Simulation summary

Formula; Symmetry; Case; Method; Remark; Result
ordered In0.5Al0.5P; P-4m2; substitutional lithium impurity at the aluminum site; HSE06; -; "zero-phonon line energy E_ZPL for capture of an electron by the defect with charge -1 1.78 eV; structural relaxation energy after a defect of charge -1 captures an electron 0.29 eV; mean phonon energy Eph for capture of an electron by the -1 charge state 34 meV; lower bound on the HR factor for electron capture at charge -1 8.6; configuration-coordinate crossing-point barrier for electron capture by the -1 charge state 1.88 eV; emission peak energy for radiative electron capture in charge state -1 1.48 eV"
ordered In0.25Al0.75As; P-43m; phosphorus in an interstitial position, atomically ordered alloy; r²SCAN with HSE06 band edges; a lower state may be missing; "zero-phonon line energy E_ZPL for capture of a hole by the defect with charge -1 1.18 eV; relaxation energy for hole capture in charge state -1 0.20 eV; mean phonon energy of the q → q + 1 hole-capture transition with q = -1 34 meV; lower limit on the Huang–Rhys factor for hole capture by a center of charge -1 5.9; classical hole capture barrier (q = -1) 1.20 eV; spectral width of the emission at T = 300 K (h⁺ capture, initial q = -1) 0.25 eV"